Calculated properties

Within r2SCAN+rVV10, the P-62m TaN (10-10)/I4/mcm Nb5Si3 (101) interface is found to have an ideal work of separation of 4.95 J/m2, a minimum atom–atom distance between film and substrate of 2.12 Å and a contact potential difference of -0.12 eV.

the baddeleyite-structured HfO2 (−111)–TiAl (101) interface was studied in r2SCAN+rVV10, where its interfacial spacing d equals 1.23 Å.

Within r2SCAN with HSE06 band edges, Zn on a 3C-SiC (110) substrate (remark: this method failed its lab check) is found to have an n-type Schottky barrier of 0.78 eV and a p-type Schottky barrier of 1.44 eV.

Within hybrid DFT (HSE06), TiN(111)//GaN(10-10) interface, Si on Ga site (3.03×10¹⁴ per cm²) (remark: another sort of site lies lower; a lone dopant may differ; an idealized interface; the same calculation in r2SCAN failed its lab check on Si and Ge) is found to have a ΔΦBn (doped − undoped) of -0.27 eV.

Within a dielectric-dependent hybrid+SOC, the junction between KNbO3 and KTaO3, strained to SrTiO3 (001) is found to have a barrier height for holes going from KNbO3 to KTaO3 of 0.199 eV, a calculated band gap of KNbO3 of 2.983 eV and a calculated band gap of KTaO3 of 3.854 eV.

the K-terminated KMgF3 (001)–Ta (110) interface was studied in r2SCAN+rVV10 (remark: this method failed a lab check: a work of adhesion's change between two substrates), where its ideal work of separation equals 0.29 J/m2, its min(W_sep, 2γ_metal) equals 0.29 J/m2 and its wetting angle θ equals 154 degrees.

ScRe2 on a c-BN (001) substrate was studied in r2SCAN with HSE06 band edges (remark: this method failed its lab check), where its n-type Schottky barrier equals 2.80 eV and its p-type Schottky barrier equals 2.98 eV.

P6_3mc GaN (10-10)/R-3m NaRhO2 (0001) was studied in r2SCAN+rVV10 with HSE06 band edges, where its barrier height for holes going from GaN to NaRhO2 equals -1.90 eV and its barrier height for electrons going from NaRhO2 to GaN equals -1.95 eV.

Y in place of Ni at the interface of NiSi2(110) on Si(110) (1.59×10¹⁴ per cm²) was studied in hybrid DFT (HSE06) (remark: another sort of site lies lower; a lone dopant may differ; an idealized interface; the same calculation in r2SCAN failed its lab check), where its Schottky barrier height for electrons equals 0.23 eV and its p-type SBH equals 0.92 eV.

Within HSE06 with r2SCAN's spin-orbit shift, PtSTe on PtS2 is found to have a calculated band gap of PtS2 of 2.621 eV and a calculated band gap of PtSTe of 1.230 eV.

Within DFT (r2SCAN), V3Si on a Si (110) substrate, with B segregation is found to have a γ_int of 0.72 J/m2.

Within r2SCAN+rVV10, the P4/mmm Ba2Nb5O9 (001)/R-3m RbTmS2 (0001) interface (remark: this method failed a lab check: work of separation) is found to have an ideal work of separation of 0.39 J/m2.